{"compound": "InGaZnO4 in a low-density amorphous state at 4.75 g/cm³", "system": "O atom (bonded to 1 In and 2 Ga at 1.83 to 2.04 Å), undefected host, quenched structure no. 6", "method": "r²SCAN", "remark": "such values missed their lab check; a learned potential made the glass", "quadrupole coupling C_Q of ¹⁷O [MHz]": 5.55, "field-gradient asymmetry η": 0.52}
{"compound": "the reaction CHCHCCO* → C2H2* + CCO* on Cu(111)", "method": "optB88-vdW//rev-vdW-DF2", "remark": "the same calculation in rev-vdW-DF2 missed its lab check", "activation barrier from the adsorbed reactant [eV]": 1.27}
{"compound": "clean ruthenium (0001) surface", "system": "tetrakis(dimethylamido)hafnium adsorbed on a full inhibitor layer of butanethiol (bound by BuSH → C4H9S* + ½ H2; 5.7 per nm²), simulation cell cross-section 1.57 nm²", "method": "r2SCAN+rVV10", "shortest distance from the molecule's Hf to an inhibitor's H [Å]": 3.40, "height of the precursor's Hf above the undisturbed layer's top heavy atom [Å]": 4.0, "net Bader charge of the adsorbed molecule [e]": 0.01}
{"compound": "amorphous In-Zn-O with In:Zn = 1:1", "system": "O atom (bonded to 3 In and 1 Zn; 3.05 Å from the defect) at an O vacancy holding one H (charge +1; as H on metal; the missing O was bonded to 1 In and 3 Zn; nearest metals Zn at 1.9 Å, Zn at 2.0 Å, Zn at 2.1 Å, Zn at 2.7 Å and In at 3.0 Å)", "method": "r²SCAN", "remark": "such values missed their lab check; a learned potential made the glass; includes a lasting rearrangement of the glass; the sign means little, as η is near 1", "quadrupole coupling C_Q of ¹⁷O [MHz]": -2.14, "field-gradient asymmetry η": 0.91}
{"compound": "amorphous Ga2O3", "system": "Ga atom (with a share of the trapped electrons; neighbours O at 1.88, 1.96 and 2.02 Å; nearest metal Ga at 2.51 Å; 1.89 Å from the defect) at an O vacancy (charge 0; the missing O was bonded to 3 Ga; nearest metals Ga at 1.2 Å, Ga at 1.9 Å, Ga at 2.5 Å, Ga at 3.3 Å and Ga at 3.4 Å)", "method": "LAK ΔSCF on r2SCAN geometries", "remark": "not checked against measurements; a learned potential made the glass; includes a lasting rearrangement of the glass", "core-level Ga 2p binding-energy shift (relative to its element's mean in the defect-free film) [eV]": 0.11}
{"compound": "Si–N bond cleavage by aqueous HF2⁻ in the silicon nitride cluster model Si(NH2)3-NHSi(OH)3", "system": "plus 3 explicit H2O, etchant conc. 1 M, proceeding associatively", "method": "LC-ωPBE-D3(BJ)/SMD//B3LYP-D4", "remark": "this method missed its lab check", "Gibbs energy of the third intermediate relative to the separated reactants (adduct, 25 °C) [kJ/mol]": -1.1, "Gibbs energy of the fourth transition state relative to the separated reactants (Si-N breaks, 25 °C) [kJ/mol]": 6.3, "Gibbs energy of the product complex relative to the separated reactants (25 °C) [kJ/mol]": -49.6}
{"compound": "amorphous In-Ga-O with In:Ga = 1:2", "system": "O atom (bonded to 1 In and 2 Ga at 1.83 to 2.44 Å), undefected host, quenched structure no. 2", "method": "r2SCAN with semicore states", "remark": "such values missed their lab check; a learned potential made the glass", "quadrupole coupling C_Q of ¹⁷O [MHz]": 4.64}
{"compound": "the reaction Rh(C2H5)(CO)2* → Rh(CO)2* + C2H5* on Rh(111)", "method": "harmonic transition-state theory on optB88-vdW//rev-vdW-DF2", "remark": "the same calculation in rev-vdW-DF2 missed its lab check on barriers", "log10 of the forward rate constant in s⁻¹ (200 °C)": 8.1, "log10 of the forward rate constant in s⁻¹ (300 °C)": 8.8, "log10 of the forward rate constant in s⁻¹ (400 °C)": 9.4, "log10 of the backward rate constant in s⁻¹ (300 °C, per site at unit coverages)": 8.9}
{"compound": "clean CoSi2(111) surface with Si–Co–Si trilayer termination", "system": "N atom (in C8H21N2Si; bonded to H, C and Si) of reacted SiH2(NHtBu)2 (split into C8H21N2Si (on Co and Si) and H (on Co and Si)), adsorbate coverage of 0.91 per nm²", "method": "r2SCAN ΔSCF on r2SCAN+rVV10 geometries", "remark": "not checked against measurements; other products may be lower", "core-level N 1s binding-energy shift (relative to N bonded to H, C and Si in gaseous SiH2(NHtBu)2, after adding the adsorbate-free surface's work function) [eV]": -0.47, "initial-state part of the N 1s shift (relative to N bonded to H, C and Si in gaseous SiH2(NHtBu)2, after adding the adsorbate-free surface's work function) [eV]": 1.60, "final-state (screening) part of the N 1s shift (relative to N bonded to H, C and Si in gaseous SiH2(NHtBu)2, after adding the adsorbate-free surface's work function) [eV]": -2.07}
{"compound": "clean tungsten (110) surface", "system": "(cyclopentadienyl)tris(dimethylamido)hafnium adsorbed on a full inhibitor layer of (dimethylamino)trimethylsilane (bound by SiMe3(NMe2) → SiC5H14N* + ½ H2; 2.0 per nm²), less one molecule per cell,, simulation cell cross-section 1.48 nm²", "method": "r2SCAN+rVV10", "shortest distance from the molecule's C to the surface's W [Å]": 2.13, "height of the precursor's Hf above the undisturbed layer's top heavy atom [Å]": -0.5, "net Bader charge of the adsorbed molecule [e]": -1.07}
{"compound": "hydroxylated hexagonal La2O3(0001), with 10.0 OH per nm²", "system": "inhibitor layer of (dimethylamino)trimethylsilane (bound by SiMe3(NMe2) + H* → SiC3H9* + C2H7N), 1.20 nm² cell, 0.8 molecules per nm²", "method": "r2SCAN+rVV10", "remark": "the slab has a lower form; this layer may not form", "fraction of the surface covered by the molecules' van der Waals spheres": 0.27, "diameter of the widest opening [Å]": 6.5, "mean height of the molecules' top atoms above the surface [Å]": 3.5}
{"compound": "gaseous RhCp(NMe3)", "system": "name: (cyclopentadienyl)(trimethylamine)rhodium", "method": "PBE0-D3(BJ)//ωB97X-D3(BJ)", "electronic energy of the singlet relative to the triplet [eV]": 0.26}
{"compound": "gas-phase abstraction Si(CH3)3(N(CH3)2) + CH3 → Si(CH2)(CH3)2(N(CH3)2) + CH4", "method": "transition-state theory with Eckart tunneling on ωB97M-V//ωB97X-D3(BJ)", "log10 of the reaction probability per collision (100 °C, high-pressure limit)": -10.1, "log10 of the reaction probability per collision (200 °C, high-pressure limit)": -9.0, "log10 of the reaction probability per collision (300 °C, high-pressure limit)": -8.2, "log10 of the reaction probability per collision (400 °C, high-pressure limit)": -7.6}
{"compound": "Si", "system": "(Fe_i + Al_Si) complex, charge +1, spin 2, about Cs symmetry, nucleus: Al with 4 Si at 2.37 to 2.51 Å and 1 Fe at 2.45 Å, part of the defect, 2.45 Å from the atom with the most spin", "method": "PBEsol on HSE06 geometries", "remark": "the isotropic part lacks core polarization", "isotropic ²⁷Al hyperfine coupling a [MHz]": -1.57, "axial ²⁷Al hyperfine coupling b (A∥ = a + 2b) [MHz]": 1.08}
{"compound": "Be–Ar pair (neutral atoms, isolated)", "system": "lowest electronic state found, head-on collision, vs. center-of-mass energy", "method": "scalar-relativistic PBE0", "remark": "not checked against measurements", "distance of closest approach (at 1 eV) [Å]": 2.100, "distance of closest approach (at 3 eV) [Å]": 1.617, "distance of closest approach (at 10 eV) [Å]": 1.260, "distance of closest approach (at 30 eV) [Å]": 0.994, "distance of closest approach (at 100 eV) [Å]": 0.696, "distance of closest approach (at 300 eV) [Å]": 0.4515}
{"compound": "cluster of 5 rhodium atoms on the (0001) face of α-Al2O3 fluorinated with 15.3 bridging fluorine atoms per square nanometer", "system": "non-reacted adsorption configuration", "method": "PBEsol", "remark": "the same calculation in r2SCAN+rVV10 missed its lab check; the program warned about an electronic state; the flat form isn't level", "energy of the heaped or upright form less the flat-lying form [eV]": -1.28}